Calculated properties

r2SCAN run on SrAu₂Sn₂ (No. 12) finished: E_form = -0.6 eV per atom
r2SCAN run on RbGd₂CuSeS₃ (No. 63) finished: cell volume per atom = 25 A^3/atom
r2SCAN run on La₄Ni₂Zn₃ (No. 12) finished: interband ε_2 at 3 eV = 10, interband ε_2 at 5 eV = 5.4
r2SCAN run on Sr₁₂Pd₆Bi (No. 204) finished: magnetic moment = 0.1 μ_B/atom
r2SCAN run on Zr₂Co₂Zn (No. 127) finished: unsigned quadrupole coupling constant (QCC) of Co = 30.2 MHz, highest zero-field quadrupole resonance frequency of the Co nuclei = 5.94 MHz, V_zz(Zn) = 4.38 ×10²¹ V/m², asymmetry parameter of the electric field gradient at Zn = 0.11, unsigned quadrupole coupling constant (QCC) of Zn = 12.9 MHz, highest zero-field quadrupole resonance frequency of the Zn nuclei = 3.87 MHz
r2SCAN run on Ag₅Au₆Zn (No. 65) finished: plasma frequency = 7.67 eV, rms Fermi velocity ⟨v_F²⟩^(1/2) = 11.9 ×10⁵ m/s, product of resistivity and mean free path = 10.6 ×10⁻¹⁶ Ω m², minimum plasma frequency = 7.59 eV, maximum Drude plasma frequency = 7.71 eV, ρ_0λ along the best axis = 10.4 ×10⁻¹⁶ Ω m²
r2SCAN run on α-Pt₂Si finished: orbital-resolved DOS at E_F for Pt 5d (eV⁻¹ per Pt atom) = 0.17, orbital-resolved DOS at E_F for Si 3p (eV⁻¹ per Si atom) = 0.20
r2SCAN run on Zr₂Be₂Al (No. 127) finished: V_zz(Zr) = -9.99 ×10²¹ V/m², asymmetry parameter of the electric field gradient at Zr = 0.38, unsigned quadrupole coupling constant (QCC) of Zr = 42.5 MHz, highest zero-field quadrupole resonance frequency of the Zr nuclei = 12.4 MHz, V_zz(Be) = 0.30 ×10²¹ V/m², asymmetry parameter of the electric field gradient at Be = 0.89